When a Zn atom (bonded to 3 O at 1.87 to 1.95 Å) in underdense amorphous InGaZnO4 of density 4.75 g/cm³ (defect-free, quenched sample 4) is calculated with LAK on r2SCAN geometries (remark: such values missed their lab check; a learned potential made the glass), the ⁶⁷Zn NQCC (C_Q) is 49.3 MHz.
When Ir_6/α-cristobalite SiO2(101), Cl coverage 4.9 per nm² (lowest form found, unreacted with the surface) is calculated with r2SCAN+rVV10 (remark: this method missed its lab check; may include a change of the surface itself; rests on an intact structure that is metastable against reacting with the surface), the detachment energy of one atom to an isolated adatom is 2.88 eV.
When dissociation of adsorbed SiBrCl3 into SiBrCl2* and Cl* on Si-terminated NbSi2(10-12) is calculated with optB88-vdW//rev-vdW-DF2 (remark: the same calculation in rev-vdW-DF2 missed its lab check), the activation energy from the adsorbed reactant is 0.46 eV and the transition-state energy relative to the gas-phase reactant is -0.09 eV.
We ran PBEsol on an atomic N adsorbate on the (0001)-oriented surface of elemental ruthenium (Ru) (P63/mmc, No. 194) (unreconstructed, with the A step (close-packed, with a square microfacet), on the vicinal (01-19) surface with terraces 10.5 Å wide on average, between A and B steps in turn, one N per 8.1 Å of step, with N at the step, in an fcc hollow, bonded to 1 Ru of the step's edge and 2 Ru of the terrace) and found that its vertical distance above the unrelaxed step edge is 1.24 Å, its lateral position relative to the bulk-terminated step edge (lower-terrace side positive) is -1.59 Å and its closest N-Ru contact is 1.94 Å.
We ran HSE06 ΔSCF on r2SCAN+rVV10 geometries on an O atom (in C2H7HfO3; bonded to H and Hf) of the adsorbed product of the step O-Hf(OMe)3* + H2O → O-Hf(OH)(OMe)2* + MeOH (earlier: Hf(OMe)4 monomer binds at O-H and loses OMe as MeOH) on HfO2(-111) (monoclinic, hydroxylated, 2.3 terminal OH nm⁻² + 2.3 bridging OH nm⁻²) (coverage 0.76 per nm²) (remark: not checked against measurements; the product may have lower forms) and found that its O 1s binding energy shift relative to O bonded to 2 H in gas-phase H2O is -2.90 eV.
When MoOI3 on Si-precovered Mo(110) (14.3 Si/nm²) (1.12 nm² cell) is calculated with r2SCAN+rVV10//rev-vdW-DF2 (remark: the same calculation in rev-vdW-DF2 missed its lab check on clean surfaces; an adsorbed state may be short-lived), the ΔE_ads relative to the clean surface (positive = weaker adsorption) is 4.02 eV.
We ran HISS + transition-state theory with a kT/h prefactor on non-defect Hf-O bond near the interface of a-InGa3Zn2O8 covered by a-HfO2 (3.0 Å into the amorphous HfO2 from interface 1, total charge 0, reaction: among the atoms of Hf-O + HF, a step that breaks O-Hf, O-H, O-Hf, O-Hf, Hf-O, Hf-O and Hf-F and forms Zn-O, O-Hf, O-Hf, O-Hf, O-Hf, O-Hf, O-H, Hf-F, Hf-O, Hf-F and Hf-O) (remark: one path at one site in one model; a more direct path may be much lower; may include a change elsewhere in the stack; more than one step, with one saddle converged; not checked against measurements) and found that its log10(k_forward [s⁻¹]), ZPE included, at 125 °C is 1.5, its log10(k_forward [s⁻¹]), ZPE included, at 400 °C is 6.4, its log10(k_rev/s⁻¹) with zero-point energy correction at 125 °C is 1.9 and its log10(k_rev/s⁻¹) with zero-point energy correction at 400 °C is 6.6.
When the reaction Rh(acac)* → Rh* + acac* on Si-terminated MnP-type RhSi(011) (axes b < a < c) (acac: acetylacetonate) is calculated with RPBE//rev-vdW-DF2 (remark: this method puts whole depositions too far uphill), the ΔE_rxn (species adsorbed separately) is 0.99 eV.
When the reaction SnH4(g) → SnH3* + H* (dissociative adsorption) at two bonded surface atoms (bare Si and bare Si) on H/Si(110) surface, H-covered everywhere but the reaction site (1.25 nm² cell) is calculated with transition-state theory on rev-vdW-DF2//r2SCAN+rVV10 (remark: r2SCAN+rVV10 missed its lab check on barriers), the log10(k/s⁻¹) from the adsorbed state at 800 °C is 11.6 and the log10(k/s⁻¹) from the adsorbed state at 1000 °C is 11.7.
When polar orthorhombic (Pca21) Hf0.25Zr0.75O2 with Ge on 6.25% of the cation sites (stress-free, one quasi-random Zr23Hf7Ge2O64 cell, uniform polarization reversal with oxygen crossing the cation planes, through Pbcm) is calculated with r2SCAN+rVV10, the volume per cation at the transition state is 32.53 Å³ and the calculated E_g (at the transition state) is 4.12 eV.
When a niobium dopant on an aluminum site (Nb_Al) in corundum (aluminum(III) oxide) (charge -1, 3 unpaired electrons, no free-carrier scattering, 1e20 defects/cm³) is calculated with HSE06 (partly with r2SCAN force constants) + T-matrix and Boltzmann transport (remark: the same calculation in r2SCAN missed its lab check on dopants that give free carriers; the defect's scattering is probably a little low; leaves out scattering by the defect's spin or reorientation), the lattice thermal conductivity perpendicular to the c axis at room temperature is 27.1 W/mK and the κ_ph(300 K) along c is 27.6 W/mK.
We ran r2SCAN on migration of the tungsten interstitial in zirconium boride (ZrB2) (P6/mmm, No. 191) and found that its W magnetic moment at the saddle point is 0.0 μB, its transition-state relaxation volume is 32.4 Å³, its closest W-B contact in the saddle-point configuration is 1.95 Å and its closest W-Zr contact in the saddle-point configuration is 2.43 Å.
We ran PBEsol on rescaled r2SCAN geometries on a freestanding NW (wire axis ∥ [100], D = 1.07 nm) of gold (Au) (Fm-3m, No. 225) (21 atoms per repeat) (remark: this method missed its lab check on elements' work functions) and found that its work function is 5.08 eV.
When the gas-phase dissociative ionization e⁻ + In(NMe2)2 → In(NMe2)⁺ + NMe2 + 2 e⁻ is calculated with B2GP-PLYP-D3(BJ)//ωB97X-D3(BJ) (remark: not checked against measurements), the minimum energy thermochemically required for the reaction at 0 K is 7.45 eV.
When H2S on unpassivated C54-TiSi2(001) (coverage 0.64 per nm², intact) is calculated with RPA@PBEsol//r2SCAN+rVV10 (remark: not checked against measurements; the thin slab distorts; the surface is metastable, as it has a lower form; at best metastable, as a reacted form is lower in r2SCAN+rVV10), the energy of adsorption, negative when adsorption is favorable is -0.74 eV.
We ran HSE06 on r2SCAN+rVV10 geometries on rutile-type TiO2 with 1 substitutional Mg on the Ti sublattice and 1 vacancy on the O sublattice per 8-formula-unit cell (lowest arrangement found, (110) film at -2% biaxial strain, space group Cm) (remark: not checked against measurements; for one orientation of the dopants) and found that its calculated E_g is 3.89 eV.
We ran HISS on near-interface trivalent silicon (two Si back bonds, one O back bond), HfO2/SiO2 bilayer on Si(001) (0.5 Å into the Si from interface 4, the lower (001) face of Si against SiO2, total charge 0, reaction: among the atoms of Si-H + HF, a step that breaks Si-H, O-H and Hf-F and forms Si-F, Hf-H and H-H) (remark: one path at one site in one model; a more direct path may be much lower; not checked against measurements) and found that its activation energy for the reverse reaction, E_a,r is 2.74 eV.
When boron in an interstitial position (B_i) in carbon (C) (Fd-3m, No. 227) is calculated with HSE06 (remark: a lower state may be missing; the guest may have taken a host atom's site; this method missed its lab check on levels), the free-to-bound emission linewidth at room temperature (electron capture in charge state 0) is 0.43 eV.
When t-phase Hf0.75Zr0.25O2 (P42/nmc) with 12.5% Al (cation-site basis) and 3.12% compensating O vacancies (O-site basis) (stress-free, one quasi-random Hf21Zr7Al4O62 cell) is calculated with PBEsol (remark: the same calculation in r2SCAN+rVV10 missed its lab check; the tetragonal cell is distorted, and is tetragonal only on average), the ⟨ε^S⟩, static relative permittivity is 30.8, the smallest principal component of the clamped static dielectric tensor is 19.6, the intermediate principal value of the clamped static dielectric tensor is 28.1 and the largest principal static dielectric constant at fixed strain is 44.7.
We ran r2SCAN+rVV10 on polar o-phase (Pca21) ZrO2 containing uncompensated O vacancies at a site concentration of 1.56% ((111) film at -2% biaxial strain, Zr32O63 cell, single domain, axis 1 the long one and 3 along the polarization as counted from fluorite) (remark: not checked against measurements) and found that its stiffness coefficient C11 is 420 GPa, its stiffness coefficient C22 is 391 GPa, its stiffness coefficient C33 is 347 GPa, its stiffness coefficient C23 is 126 GPa, its stiffness coefficient C13 is 130 GPa and its stiffness coefficient C12 is 179 GPa.
We ran r2SCAN on tetragonal (P42/nmc) Hf0.5Zr0.5O2 with Be on 3.12% of the cation sites and compensating vacancies on 1.56% of the O sites (clamped to the polar phase's (001) plane at +2% biaxial strain, in its own lowest orientation, one quasi-random Zr16Hf15BeO63 cell) (remark: not checked against measurements; the tetragonal cell is distorted, and is tetragonal only on average) and found that its shortest edge length of the pseudo-cubic unit cell is 5.125 Å, its b_pc (a_pc ≤ b_pc ≤ c_pc) is 5.150 Å and its length of the longest pseudocubic cell edge is 5.366 Å.
We ran r2SCAN on an O atom (bonded to 4 In; 3.82 Å from the defect) at interstitial H (charge -1; as a hydroxyl; nearest metals In at 2.7 Å, In at 2.8 Å, In at 2.8 Å, Ga at 2.9 Å and Zn at 3.3 Å) in amorphous InGaZnO_x (In/Ga/Zn molar ratio 3/1/2) (remark: such values missed their lab check; a learned potential made the glass; it may ionize in a larger cell; metals trap two of the electrons, and in HSE06 such forms are almost never as stable as charge +1) and found that its ¹⁷O quadrupolar coupling constant C_Q is 1.95 MHz and its quadrupole asymmetry parameter η is 0.81.
We ran a mean-field microkinetic model on rev-vdW-DF2 (worse than guessing on published processes) on thermally driven ALD of iridium on the (211) face of Ir from successive pulses of Ir(C5H7O2)(CO)2, O2 and H2 (doses: 10 Pa for 2 s then 100 Pa for 10 s then 100 Pa for 10 s, with 5 s purges, acac: acetylacetonate) (remark: this model missed its lab check; every site acts as a step edge in the model; the precursor already loosens a ligand as it lands; the model has no sink for the precursor's carbon, so any that stays limits growth; etching; that may be false, as this functional puts deposition too far uphill; the outcome rests on a by-product's vapour pressure, which is very unsure; etching may be this functional's error) and found that its net Ir deposition per ALD cycle at 400 °C is -2.2 atoms/nm².
When an isolated pair of neutral Ta atoms (lowest electronic state found, classical scattering by the repulsive part of the potential, by centre-of-mass energy) is calculated with scalar-relativistic ωB97M-V (remark: not checked against measurements), the diffusion cross section at 100 eV is 4.93 Å², the diffusion cross section at 300 eV is 3.39 Å², the diffusion cross section at 1000 eV is 2.08 Å² and the diffusion cross section at 3000 eV is 1.25 Å².